r²SCAN + one-dimensional multiphonon theory with HSE06 coupling gives titanium-site copper (Cu_Ti) in anatase titanium dioxide (space group I41/amd, no. 141) (total spin moment of 5 μB in the +2 charge state and 4 μB in the +1 charge state) (remark: the same atoms are lower as another defect; the host also self-traps holes; from an extrapolated curve; such values missed their lab check badly, and real capture can be far faster) a hole capture cross-section σp at 300 K via direct multiphonon emission, defect charge q = +1 before capture of 5.9e-18 cm².
r²SCAN+rVV10 gives SiH2(NEt2)2 adsorbed on bare Ti(0001) (coverage 0.64 per nm², reacted: split into SiC8H20N2 (on Ti) and 2 × H (on Ti), 1 Si-H and 1 C-H bonds opened) (remark: the slab's magnetism is unchecked; the slab's magnetism is probably much exaggerated) a minimum Si-Ti distance between adsorbate Si and surface Ti of 2.56 angstrom, a minimum C-Ti distance between adsorbate C and surface Ti of 2.33 angstrom, a minimum N-Ti distance between adsorbate N and surface Ti of 2.21 angstrom and a minimum H-Ti distance between adsorbate H and surface Ti of 1.91 angstrom.
HSE gives a lutetium–scandium defect pair (Lu_Hf–Sc_Hf) in monoclinic hafnium oxide (space group P21/c, no. 14) (charge -1, spin 1/2, about C1 symmetry, nucleus: Hf with 7 O at 2.04 to 2.23 Å, 2.2 Å from the atom with the most spin) (remark: this charge is never the stable one) a local spin population from Voronoi analysis of -0.012 electrons, a p-orbital spin population in the atom's PAW sphere of -0.001 electrons and a d-orbital spin population in the atom's PAW sphere of -0.012 electrons.
r²SCAN-D4//ωB97X-D3(BJ) predicts that the reactant complex of the gas-phase protolysis Hf(N(CH3)2)3Cp + CH3OH → Hf(N(CH3)2)2(CH3O)Cp + HN(CH3)2 (spin-zero state) (remark: not checked against measurements) has a relative enthalpy at 298 K (vs. separated reactants) of -31.4 kJ mol⁻¹.
HSE06 ΔSCF on r²SCAN+rVV10 geometries gives a surface P atom (bonded to 3 In, and to O of the adsorbate; 0.2 Å below the adsorbate-free surface's top heavy atom; one of 2 alike) beside intact adsorbed RuO4 on bare InP(110) (coverage 0.68 per nm²) (remark: its lab check passed, but had no case like this; partly dissociated, with a bond stretched by over 18%; at best metastable, as a reacted form is lower) a binding energy Eb of the phosphorus 2p3/2 level with respect to the vacuum level of the surface without adsorbates (calibrated to one measured line) of 134.70 eV and a binding energy offset of the phosphorus 2p3/2 photoemission peak from the substrate's own peak of 1.36 eV.
r²SCAN+rVV10 predicts that the reaction Sn-O + CH3OH → Sn-OCH3 + H-O of one molecule with one Sn-O bond in amorphous-phase SnO2 (IS, molecule beside a single 1.93 Å bond chosen for low ETS, 5 O around the attacked Sn and 2 Sn around the leaving O, whose other bond lies at 141° to this one) (remark: a learned potential made the glass; other bonds change too) has a net charge on the attacked Sn by Bader partitioning of 2.55 e, a Bader charge on the leaving O atom of -1.26 e, a net atomic charge of the molecule's O from Bader analysis of -1.22 e and a q_Bader(transferred H) of 0.67 e.
ωB97M(2) with measured sublimation enthalpies predicts that the reaction RhCp(CO)2(g) + 1/2 CH3OH(g) → Rh(s) + CpH(g) + 1/2 HCHO(g) + 2 CO(g) (remark: the same calculation in ωB97M-V missed its lab check) has a heat of reaction at 298 K (ΔH) of 1.52 eV.
r²SCAN+rVV10//rev-vdW-DF2 gives the reaction Al(CH3CH(CH2)CH3)(dmap)* → Al(dmap)* + CH3CH(CH2)CH3* on Al/Cu-terminated θ-CuAl2(101) (dmap: 1-dimethylamino-2-propoxide) (remark: this method puts whole depositions too far uphill) a reaction energy with each species adsorbed separately of 0.08 eV.
r²SCAN+rVV10 gives polar orthorhombic (Pca21) Hf0.5Zr0.5O2 with Ge on 6.25% of the cation sites and Ce on 6.25% of the cation sites (stress-free, one quasi-random Hf14Zr14Ge2Ce2O64 cell, uniform polarization reversal with oxygen crossing the cation planes, through Pbcm) a mean anion shift relative to the cation sublattice of 0.801 angstrom and a mean effective charge of an anion over its switching displacement of -2.04 e.
r²SCAN predicts that beryllium-site carbon (C_Be) in wurtzite beryllium oxide (net charge -2, off-centre C in the optimised geometry, akin to an interstitial with an adjacent vacancy) has an on-site force constant of C along the softest direction of 9.7 eV/Å², a C self-force constant in the principal direction of intermediate stiffness of 31.2 eV/Å² and an on-site force constant of C along the stiffest direction of 69.8 eV/Å².
B3LYP-D4/C-PCM with 12 explicit outer waters predicts that aqueous [Au(C3H4N2)2(H2O)2]³⁺ (square planar, singlet, ligand bound by 2 ring N, protonated at ring N ×2; ligand, in any protonation state: imidazole) has a mean Au–N_ring bond distance of 1.994 angstrom, an average Au–OH₂ bond length of 2.022 angstrom, a number of H-bonds donated to outer-shell waters of 6 and a number of HOH···solute hydrogen bonds from the outer waters of 0.00.
HSE06 on r²SCAN geometries predicts that GaP (F-43m) with Zn on 6.25% of the Ga sites (1.5×10²¹ cm⁻³) (periodic array of neutral dopants, at the undoped r2SCAN lattice, no spin-orbit coupling) (remark: this method missed its lab check) has a hole optical mass of 0.476 m_e and an unscreened plasma frequency of 2.11 eV.
r²SCAN on r²SCAN+rVV10 geometries gives a surface O atom (bonded to 2 H and Zn; donating an H bond to O; 0.7 Å above the adsorbate-free surface's top heavy atom) beside reacted SiH3(NiPr2) (split into C6H16NSi (on O) and H (on Zn)) on hydroxyl-covered wurtzite-type ZnO(0001) bearing 5.6 bridge-bonded OH groups per square nanometer (adsorbed at an areal density of 0.92/nm²) (remark: the slab has an unscreened polarization field; other products may be lower) a ground-state QTAIM charge of O of -1.33 e and a final-state Bader charge of O, including the core-hole charge of -0.88 e.
r²SCAN+rVV10 predicts that SiH3(NiPr2) on fluorinated bixbyite Y2O3(111) (3.1 bridging F/nm²) (molecular adsorption, coverage 0.52 nm⁻²) has a net Bader charge of the adsorbate of 0.03 e and a vacuum level shift ΔE_vac due to adsorption of 0.01 eV.
optB86b-vdW on r²SCAN geometries predicts that scandium-site potassium (K_Sc) in scandium trialuminide (Al3Sc) (space group Pm-3m, no. 221) (chemical potentials bounded by the elemental phases or spontaneous vacancy formation, competing compounds not considered) (remark: not checked against measurements) has a solution energy of K under Al-rich conditions, relative to bulk K of 1.79 eV and a solution energy of K under Sc-rich conditions, relative to bulk K of 3.71 eV.
HSE predicts that interstitial Na near the interface of HfO2/SiO2 on Si(001) (model 2) (2.8 Å into the amorphous SiO2 from interface 3, the second interface of SiO2 with HfO2, bonded to 2 O at charge +1) (remark: one site in one model; shallow levels aren't counted) has a most stable charge state over the full Si bandgap of 1 e.
harmonic transition-state theory on optB88-vdW//rev-vdW-DF2 gives the decomposition of surface-bound Ru(CH2CHCHCH2)(CO)3 to surface-bound Ru(CH2CHCHCH)(CO)3 and H on Ru(0001) with 7.5 coadsorbed NH per nm² (cell cross-section 1.59 nm^2) (remark: the same calculation in rev-vdW-DF2 missed its lab check on clean surfaces' barriers; the layer has a lower arrangement that the search missed; may be too fast, as any rise to the separated fragments isn't counted) a log10 of the reactive sticking coefficient at 300 °C, neglecting site blocking by the layer of 0.0.
RPBE//rev-vdW-DF2 gives the reaction ZrCl* → Zr* + Cl* on Al-terminated D023-ZrAl3(110) (remark: this method puts whole depositions too far uphill) a reaction energy with each species adsorbed separately of 0.86 eV.
r²SCAN predicts that H interstitial in amorphous In-Hf-O (In:Hf = 5:1) (q = +1, hydroxyl, d(O–In) = 2.31, 2.43 Å, d(O–Hf) = 2.34 Å, d(H···O) = 1.93 Å to the next O) (remark: a learned potential made the glass; this method's wavenumbers just missed their lab check) has a harmonic ν(O-H) of 3530 1/cm, a R_O-H of 0.976 angstrom and a Bader atomic charge of H of 0.58 e.
GGA-PBEsol predicts that Ti at the Ru(0001)/N-terminated WC-type TaN(0001) coincidence interface (Γ = 1/1.01 atoms/nm², 16:13 interface supercell, twisted by 13.9°, TaN lattice strained 2.2% and 2.2%) (remark: not checked against measurements; an idealized interface, with no sites tried inside the TaN) has an E_seg at the most favorable segregation site, relative to a substitutional site in bulk Ru (negative if bound) of -2.29 eV.
PBEsol ΔSCF on r²SCAN+rVV10 geometries predicts that an F atom (in C5HF6O2; bonded to C; F-C 1.33 Å; one of 3 alike) of reacted hexafluoroacetylacetone (enol) (split into C5HF6O2 (on Ga and O) and H (on O)) on bare β-Ga2O3 (010) surface (adsorbed at an areal density of 0.73/nm²) (remark: not checked against measurements; the surface is metastable, as it has a lower form; other products may be lower) has a ΔEB(F 1s) vs. F bonded to C in gas-phase Hhfac, mean of 3 alike atoms of -0.37 eV.
r²SCAN+rVV10 gives wurtzite GaN with Ca on 16.7% of the cation sites and Zr on 16.7% of the cation sites ((0001) film at +2% biaxial strain, one quasi-random Ga32Ca8Zr8N48 cell) (remark: not checked against measurements) a thickness-mode electromechanical coupling coefficient kt² of 13.1 %.
r²SCAN on PBEsol geometries predicts that randomly placed S atoms on Si sites in titanium disilicide (TiSi2) (space group Fddd, no. 70) (defect-to-lattice-site ratio 2.9:100, corresponding to 4% of the silicon positions) has a density of states at the Fermi level of 0.29 states/(eV atom).
LDA + Kubo-Greenwood on PBEsol geometries gives randomly placed Cr atoms on Mo sites in Mo (space group Im-3m) (6.0 per 100 lattice sites, begun with parallel moments, atoms at rest, averaged over directions) (remark: the extrapolation to zero broadening is over 20% unsure) a residual resistivity ρ_↑ of the spin channel parallel to the initial magnetic moments of 2.2 uOhm cm and a spin-down residual resistivity (spin antiparallel to the initial moments) of 2.2 uOhm cm.
HSE06//r²SCAN+rVV10 gives H/InAs(110) (single adatom, bare surface) (remark: the same calculation in r2SCAN+rVV10 missed its lab check on barriers; the program warned about an electronic state) a second-lowest directional hopping barrier for surface diffusion of 1.304 eV.
r²SCAN predicts that scandium diffusion by exchange with a vacancy in gold (Au) (space group Fm-3m, no. 225) (Au-site substitutional–vacancy pair, vacancy also on the Au site) (remark: not checked against measurements) has a barrier to long-range 3D migration of 0.92 eV, a highest saddle-point energy for solute jumps, relative to the most stable solute–vacancy pair of 0.92 eV and an impurity–vacancy binding energy (positive if attractive) of 0.03 eV.
optB88-vdW//rev-vdW-DF2 predicts that Co(tmeda)Cl2 adsorbed on Si-terminated CoSi2(111) (tmeda: tetramethylethylenediamine) (remark: the same calculation in rev-vdW-DF2 missed its lab check on binding energies; some starts fell apart, so it may be short-lived) has an adsorption free energy in the harmonic approximation at 200 °C and 10 Pa of -0.82 eV, an adsorption free energy in the harmonic approximation at 300 °C and 10 Pa of -0.51 eV and an adsorption free energy in the harmonic approximation at 400 °C and 10 Pa of -0.21 eV.
r²SCAN + Kubo-Greenwood on PBEsol geometries gives randomly placed Mg atoms on Ta sites in tantalum (Ta) (space group Im-3m, no. 229) (3.0 defects per 100 lattice sites, static lattice, directionally averaged) a residual resistivity ρ0 of 15.7 uOhm cm and a residual electrical resistivity normalized by defect concentration of 5.2 μΩ cm per % of sites.
G0W0@ωB97X-D3(BJ)//ωB97X-D3(BJ) predicts that gaseous MoFCl3 (name: trichlorofluoromolybdenum) (remark: not checked against measurements) has a BE of occupied level 7 (levels counted from the highest, degeneracies grouped) of 13.9 eV, a BE of occupied level 8 (levels counted from the highest, degeneracies grouped) of 14.0 eV, a BE of occupied level 9 (levels counted from the highest, degeneracies grouped) of 14.2 eV, a BE of occupied level 10 (levels counted from the highest, degeneracies grouped) of 15.8 eV, a BE of occupied level 11 (levels counted from the highest, degeneracies grouped) of 16.3 eV and a BE of occupied level 12 (levels counted from the highest, degeneracies grouped) of 16.7 eV.
HSE06 ΔSCF on r²SCAN+rVV10 geometries predicts that an F atom (bonded to Al of the surface; the higher in binding energy of 2 such) of reacted hexafluorobutadiene (split into 3 × F (on Al) and C4F3 (on Al and N)) on bare AlN(10-10) surface (adsorbed at an areal density of 1.08/nm²) (remark: its lab check passed, but had no case like this; other products may be lower) has a binding energy Eb of the fluorine 1s level with respect to the vacuum level of the surface without adsorbates (calibrated to one measured line) of 689.07 eV.
r²SCAN on r²SCAN+rVV10 geometries gives an N atom (bonded to 2 C and Hf, and to Si of the surface) of intact adsorbed Hf(NMe2)4 on amorphous Si3N4 terminated with 4.3 F and 4.3 NH per nm² (adsorbed at an areal density of 0.86/nm²) (remark: one small patch, and a learned potential made the glass; the surface is metastable, as it has a lower form) a ground-state QTAIM charge of N of -1.42 e, a final-state Bader charge of N, including the core-hole charge of -1.28 e and a Bader electron gain ΔN of the adsorbate in response to core ionization (overestimates the transferred charge) of 0.16.
optB88-vdW//rev-vdW-DF2 gives atomic Cl adsorbed on Si-terminated MnP-type RhSi(011) (axes b < a < c) precovered with 4.4 PF3 per nm² (cell cross-section 1.58 nm^2) (remark: the same calculation in rev-vdW-DF2 missed its lab check on clean surfaces) an E_ads (negative if bound) of -3.36 eV and a ΔE_ads relative to the clean surface (positive = weaker adsorption) of 0.27 eV.